DFT results

When Ga$_{3}$B$_{2}$P$_{3}$Sb$_{2}$ (11$\bar{2}$0) in R3m, No. 160 (film 7.5 angstroms in thickness) is calculated with HSE, the theoretical band gap is 1.23 eV.
When a (001) film of Ti$_{3}$Zn$_{2}$O (roughly 8 angstroms thick, using the ordered phase's crystallographic axes, outermost titanium atoms replaced by hafnium) is calculated with GGA-PBEsol, the total magnetic moment per atom is 0.02 Bohr magnetons per atom.
We ran GGA-PBEsol on zircon-type TmCrO$_{4}$ (remark: doubtful: a reported test of magnetic order or of stability may not show what is said of it) and found that its total magnetic moment per atom is 0.17 Bohr magnetons per atom.
We ran r²SCAN+SOC on TiIrZnGa in F$\bar{4}$3m, No. 216 (remark: doubtful: it includes the strain energy of another functional's geometry) and found that its E$_{f}$ is -0.57 eV atom⁻¹.
We ran r²SCAN on NiCu$_{3}$ (110) in P4/mmm, No. 123 (film 3.5 angstroms in thickness) and found that its spin polarisation of the electronic states near the Fermi level is -58.75 % and its maximum spin magnetic moment on a single atom is 0.730 μ_B.
When Ti$_{6}$PdAu in Pm$\bar{3}$, No. 200 is calculated with HSEsol, the D(E) averaged from about 0.4 eV below to about 0.4 eV above E$_{F}$ is 0.803 states/eV per atom.
When Cl substituting for O in BaRu2O6 in P-31m (5.56% Cl) is calculated with r²SCAN (remark: doubtful: the average over energy may be far from the value at the Fermi level itself, and can even change the other way), the D(E) averaged from about 0.4 eV below to about 0.4 eV above E$_{F}$ is 0.569 states/eV per atom.
When the (11-20) surface of RbMnVCl6 in P312 (6.3 Å film) is calculated with HSE, the theoretical band gap is 3.10 eV.